| Crystal | System | Functional | Remark | Segregation energy from an interstitial site in bulk Al3Sc (negative if bound) [eV] |
|---|---|---|---|---|
| interstitial F at the Σ3 (112)[1-10] symmetric tilt grain boundary in L12 Al3Sc | solute in its most stable interstitial site, area per solute 1.64 nm² | r2SCAN | not checked against measurements | -1.14 |